Calculated properties

Ta3W2Ru in P4/mmm | PBEsol | elastic constant C33: 443.3 GPa | elastic constant C44: 88.90 GPa | Poisson's ratio (Hill average): 0.335 | longitudinal speed of sound in a polycrystal: 4.824 km/s | transverse speed of sound in a polycrystal: 2.405 km/s | elastic Debye temperature: 317.5 K
tetragonal GeO$_{2}$, +6.75% shear strain between [001] and [110] | HSE06 | mean distance to the nearest neighbour: 1.850 Å | shortest distance from O to its first shell of neighbours: 1.826 Å | longest distance from O to its first shell of neighbours: 1.922 Å
Sc$_{4}$Te$_{3}$ in #166 | vdW-DF2 | density of states within about 0.2 eV of the Fermi level: 1.011 states/eV per atom
Mg$_{2}$CdHgS$_{2}$Se$_{2}$ in #25, +1.5% biaxial strain in the (010) plane | PBEsol | volume: 25.8 Å³/atom
Al$_{7}$P$_{3}$AsSb$_{3}$ in #160 | PBEsol | elastic Debye temperature: 363.9 K
Zn$_{3}$InAlSe$_{3}$S$_{3}$ in #1 | PBEsol+D3(BJ) (remark: doubtful: it includes the strain energy of another functional's geometry) | formation energy: -0.72 eV/atom
Nb4CuGa in I422 | MS2 | density of states within about 0.2 eV of the Fermi level: 0.797 states/eV per atom
K2HgTe in Fm-3m | HSE06 | computed smallest direct gap: 2.359 eV